Calculated properties

According to MS-PBEl, a sulfur atom occupying a phosphorus lattice site (SP) (next to 1 Al and 3 Ga) in Al₃Ga₂N₃P₂ in R3m, #160 (1 in 8) has a density of states within about 0.4 eV of the Fermi energy of 0.078 states/eV per atom.
At the optB88-vdW level, a neutral ruthenium-on-iridium antisite defect (RuIr) (14-fold site) in Al₄Ir₂NiRu in P4mm, #99 (32-atom cell) shows a density of states within about 0.4 eV of the Fermi energy of 0.262 states/eV per atom.
At the DFT-PBEsol level, W substituting for Mo (site 2 of 2) in Mo2Ir5Pt in Amm2 (1 in 8) shows a density of states within about 0.4 eV of the Fermi energy of 0.718 states/eV per atom.
At the DFT-PBEsol level, the neutral gold vacancy (VAu) in AuBa₂Zn₃ in Fmmm, #69 (36-atom cell) shows a density of states within about 0.4 eV of the Fermi energy of 0.698 states/eV per atom.
At the DFT-r2SCAN level, a molybdenum atom occupying a vanadium lattice site (Mo_V) in MAX-phase CGaV₂ (1 in 16) shows a density of states within about 0.4 eV of the Fermi energy of 0.561 states/eV per atom.
At the DFT-r2SCAN level, an aluminum atom occupying a germanium lattice site (AlGe) in skutterudite Ge₁₂Pt₄Sr (1 in 24) shows a density of states within about 0.4 eV of the Fermi energy of 0.465 states/eV per atom.
At the BEEF-vdW level, a neutral scandium interstitial (Scᵢ) in Ca₂P₃Pt₇Sc in I4̄m2, #119 (26-atom cell) shows a density of states within about 0.4 eV of the Fermi energy of 0.344 states/eV per atom.
According to DFT-r2SCAN, a phosphorus atom occupying a tellurium lattice site (PTe) in InLa₅Te₄ in I4/m, #87 (1 in 16) has a density of states within about 0.4 eV of the Fermi energy of 0.468 states/eV per atom.
According to optPBE-vdW, a magnesium atom occupying a titanium lattice site (Mg_Ti) (next to 1 Ti, 12 V and 3 Zr) in ordered Zr₀.₂₅Ti₀.₇₅V₂ in P3m1, #156 (1 in 9) has a density of states within about 0.4 eV of the Fermi energy of 1.561 states/eV per atom.
At the DFT-PBEsol level, AlNiSc in P31m, #157 shows a density of states within about 0.4 eV of the Fermi energy of 0.711 states/eV per atom.
At the DFT-r2SCAN level, Mo₃Se₈Ta in Pm, #6 (remark: doubtful: the average over energy may be far from the value at the Fermi level itself, and can even change the other way) shows a density of states within about 0.4 eV of the Fermi energy of 0.306 states/eV per atom.
According to DFT-r2SCAN, an aluminum atom occupying a platinum lattice site (AlPt) in Cu₂PtRh in Cm, #8 (1 in 9) has a density of states within about 0.4 eV of the Fermi energy of 0.879 states/eV per atom.
According to OFR2, Ag₃As₂O₈ in P1̄, #2 has a density of states within about 0.4 eV of the Fermi energy of 0.327 states/eV per atom.
At the MN15-L level, Al₃La₂Pt₄Si in P4̄m2, #115 shows a density of states within about 0.4 eV of the Fermi energy of 0.591 states/eV per atom.
At the DFT-HSE06 level, a magnesium atom occupying a scandium lattice site (MgSc) in InRu₃Sc₄ in P4/mmm, #123 (1 in 16) shows a density of states within about 0.4 eV of the Fermi energy of 0.406 states/eV per atom.
According to r2SCAN+SOC, a neutral Ag-on-Cu antisite (site 1 of 3) in CaAg2Cu9 in C2/m (36-atom cell) has a density of states within about 0.4 eV of the Fermi energy of 0.313 states/eV per atom.
At the DFT-r2SCAN level, a tungsten atom occupying a hafnium lattice site (WHf) in HfMoN₂ in P6̄m2, #187 (25% W) shows a density of states within about 0.4 eV of the Fermi energy of 0.419 states/eV per atom.
At the DFT (LDA) level, a silver atom occupying a magnesium lattice site (AgMg) (12-fold site) in Ga₃LaMg₉ in P1̄, #2 (1 in 18) shows a density of states within about 0.4 eV of the Fermi energy of 0.358 states/eV per atom.
According to AM05, a copper atom occupying a magnesium lattice site (CuMg) in Au₄Ca₂MgSr in R3̄m, #166 (1 in 4) has a density of states within about 0.4 eV of the Fermi energy of 0.480 states/eV per atom.
At the r2SCAN+rVV10 level, C substituting for O in MgY3O in C2/m (1 in 7) shows a density of states within about 0.4 eV of the Fermi energy of 0.639 states/eV per atom.
At the HSE12s level, a cadmium atom occupying a gold lattice site (CdAu) in Au₃Hf₃Ir₂ in P6̄2m, #189 (1 in 9) (remark: doubtful) shows a density of states within about 0.4 eV of the Fermi energy of 0.380 states/eV per atom.
According to DFT-PBEsol, the neutral tantalum vacancy (VTa) in GeMn₃Ta₂ in P6₃/mmc, #194 (36-atom cell) has a density of states within about 0.4 eV of the Fermi energy of 1.050 states/eV per atom, a spin polarization near the Fermi level of 38.26 %, a total spin magnetic moment of the cell of 13.41 μB and a maximum atom-resolved spin moment of 1.133 μB.
According to DFT-PBEsol, a neutral niobium-on-hafnium antisite defect (NbHf) (next to 2 C and 4 N) in CHf₂N₃Nb₂ in P4/mmm, #123 (32-atom cell) has a density of states within about 0.4 eV of the Fermi energy of 0.399 states/eV per atom.
At the MS-PBEl level, Ge₂La₂Pb in P4/mbm, #127 shows a density of states within about 0.4 eV of the Fermi energy of 0.432 states/eV per atom.
At the DFT-HSE06 level, an arsenic atom occupying an antimony lattice site (AsSb) in CaPtSb in Pnma, #62 (12.5% As) shows a density of states within about 0.4 eV of the Fermi energy of 0.320 states/eV per atom.
According to optB88-vdW, Hf₂IrSi₂ in C2/m, #12 has a density of states within about 0.4 eV of the Fermi energy of 0.361 states/eV per atom.
According to r2SCAN+rVV10+SOC, Ca substituting for Mg in Mg2ScPd in Cmcm (1 in 12) has a density of states within about 0.4 eV of the Fermi energy of 0.627 states/eV per atom.
At the DFT-HSE06 level, AlBa₂Zn in R3m, #160 shows a density of states within about 0.4 eV of the Fermi energy of 0.866 states/eV per atom.
According to r2SCAN+SOC, an iridium atom occupying a platinum lattice site (IrPt) in L10 CoPt in P4/mmm, #123 (12.5% Ir) has a density of states within about 0.4 eV of the Fermi energy of 0.888 states/eV per atom, a total spin magnetic moment of the cell of 19.54 μB, a maximum atom-resolved spin moment of 2.103 μB and a largest magnitude of the atomic orbital moment μ_L of 0.095 μB.
According to DFT-PBEsol, the neutral carbon interstitial (Cᵢ) in Pd₅ScTe in P4/mmm, #123 (28-atom cell) has a density of states within about 0.4 eV of the Fermi energy of 0.448 states/eV per atom.
At the HSE06+D3(BJ) level, S₅Sb₆Se in P1, #1 (remark: doubtful) shows a density of states within about 0.4 eV of the Fermi energy of 0.066 states/eV per atom.
At the TM level, Al₂C₃Th₂ in Pnnm, #58 shows a density of states within about 0.4 eV of the Fermi energy of 0.175 states/eV per atom.